Within HSE06 hybrid DFT, LiTl(SeO4)2 (C2/m, #12) is found to have a calculated band-gap energy of 3.2 eV.
Within r2SCAN+U, BaCuAs2O7 (P21/c, #14) is found to have a calculated band-gap energy of 2.7 eV.
Within r2SCAN+rVV10, CsGeAsTe3 (P21/m, #11) is found to have a calculated band-gap energy of 0.9 eV.
Within HSE06 hybrid DFT, Mg2Mn3O8 (R-3m, #166) is found to have a calculated band-gap energy of 3.6 eV.
Within HSE06 hybrid DFT, Li3FeN2 (Ibam) is found to have a calculated band-gap energy of 3.1 eV.
CaRuRhGe2 (I-4m2, #119) was studied in r2SCAN meta-GGA, where its calculated band-gap energy equals 0.0 eV.
Li6MnBr8 (Fm-3m, #225) was studied in HSE06 hybrid DFT, where its calculated band-gap energy equals 5.0 eV.
Within HSE06 hybrid DFT, Ba5As2O2 (Fmmm, #69) is found to have a calculated band-gap energy of 1.3 eV.
Within r2SCAN+U+rVV10, NiFeCl6 (C2/m, #12) is found to have a calculated band-gap energy of 0.2 eV.
Within HSE06 hybrid DFT, ordered Cs0.5Na0.5C (Pbcm, #57) is found to have a calculated band-gap energy of 4.5 eV.
Within HSE06 hybrid DFT, Ac2NiCoO6 (R-3) is found to have a calculated band-gap energy of 0.8 eV.
RbAg3TiSe4 (P-43m, #215) was studied in HSE06 hybrid DFT, where its calculated band-gap energy equals 2.1 eV.